DFT results

G0W0@r²SCAN, before the exciton gives BaB2S2O10 in P3221 a theoretical E<sub>g</sub> (G0W0, no excitonic correction) of 9.64 eV.
G0W0@r²SCAN, before the exciton gives C2 hydrogen hydrate (H<sub>2</sub>·H<sub>2</sub>O) in P4<sub>1</sub>2<sub>1</sub>2, No. 92 a theoretical E<sub>g</sub> (G0W0, no excitonic correction) of 11.96 eV.
G0W0@r²SCAN, before the exciton gives LiAlS<sub>2</sub> in Pna2<sub>1</sub>, No. 33 a theoretical E<sub>g</sub> (G0W0, no excitonic correction) of 6.33 eV.
G0W0@r²SCAN, before the exciton gives MgHfF6 in Fm-3m a theoretical E<sub>g</sub> (G0W0, no excitonic correction) of 12.18 eV.
G0W0@r²SCAN, before the exciton gives KMgAlF6 in F-43m a theoretical E<sub>g</sub> (G0W0, no excitonic correction) of 12.84 eV.
G0W0@r²SCAN, before the exciton predicts that monazite-type SrSeO<sub>4</sub> has a theoretical E<sub>g</sub> (G0W0, no excitonic correction) of 7.38 eV.
G0W0@r²SCAN, before the exciton gives cubic Sb<sub>2</sub>O<sub>3</sub> a theoretical E<sub>g</sub> (G0W0, no excitonic correction) of 5.06 eV.
G0W0@r²SCAN, before the exciton gives Rb<sub>2</sub>PtC<sub>2</sub> in P-3m1, No. 164 a theoretical E<sub>g</sub> (G0W0, no excitonic correction) of 2.09 eV.
G0W0@r²SCAN, before the exciton predicts that Rb3MgH5 in I4/mcm has a theoretical E<sub>g</sub> (G0W0, no excitonic correction) of 5.67 eV.
G0W0@r²SCAN, before the exciton predicts that ordered RbAlSe<sub>1.5</sub>S<sub>0.5</sub> in P1, No. 1 has a theoretical E<sub>g</sub> (G0W0, no excitonic correction) of 4.82 eV.
G0W0@r²SCAN, before the exciton gives Ca<sub>2</sub>SnCl<sub>6</sub> in R-3, No. 148 a theoretical E<sub>g</sub> (G0W0, no excitonic correction) of 5.93 eV.
G0W0@r²SCAN, before the exciton gives olivine-type Mg2SiS4 in Pnma a theoretical E<sub>g</sub> (G0W0, no excitonic correction) of 4.94 eV.
G0W0@r²SCAN, before the exciton predicts that MgSiF<sub>6</sub> in R-3, No. 148 has a theoretical E<sub>g</sub> (G0W0, no excitonic correction) of 13.70 eV.
G0W0@r²SCAN, before the exciton gives BPO<sub>4</sub> in P2/c, No. 13 a theoretical E<sub>g</sub> (G0W0, no excitonic correction) of 11.02 eV.
G0W0@r²SCAN, before the exciton predicts that Tl<sub>3</sub>NbTe<sub>4</sub> in I-43m, No. 217 has a theoretical E<sub>g</sub> (G0W0, no excitonic correction) of 2.07 eV.
G0W0@r²SCAN, before the exciton predicts that NbO(PO<sub>4</sub>) in C2, No. 5 has a theoretical E<sub>g</sub> (G0W0, no excitonic correction) of 5.32 eV.
G0W0@r²SCAN, before the exciton predicts that CaYAlO4 in I4mm has a theoretical E<sub>g</sub> (G0W0, no excitonic correction) of 6.07 eV.
G0W0@r²SCAN, before the exciton predicts that YCl<sub>3</sub> in C2/m, No. 12 has a theoretical E<sub>g</sub> (G0W0, no excitonic correction) of 7.70 eV.
G0W0@r²SCAN, before the exciton gives LiAl<sub>2</sub>NbO<sub>6</sub> in R3, No. 146 a theoretical E<sub>g</sub> (G0W0, no excitonic correction) of 6.08 eV.
G0W0@r²SCAN, before the exciton gives BaTiSi<sub>3</sub>O<sub>9</sub> in P-6c2, No. 188 a theoretical E<sub>g</sub> (G0W0, no excitonic correction) of 6.16 eV.
G0W0@r²SCAN, before the exciton predicts that Cs<sub>2</sub>SiF<sub>6</sub> in P6<sub>3</sub>mc, No. 186 has a theoretical E<sub>g</sub> (G0W0, no excitonic correction) of 12.03 eV.
G0W0@r²SCAN, before the exciton predicts that ordered CsGa<sub>0.5</sub>Al<sub>0.5</sub>H<sub>2</sub> in Pmma, No. 51 has a theoretical E<sub>g</sub> (G0W0, no excitonic correction) of 1.82 eV.
G0W0@r²SCAN, before the exciton gives BaB2O4 in R-3c a theoretical E<sub>g</sub> (G0W0, no excitonic correction) of 7.49 eV.
G0W0@r²SCAN, before the exciton predicts that Ho<sub>3</sub>GaS<sub>6</sub> in Cmc2<sub>1</sub>, No. 36 (remark: 4f levels left out) has a theoretical E<sub>g</sub> (G0W0, no excitonic correction) of 3.60 eV.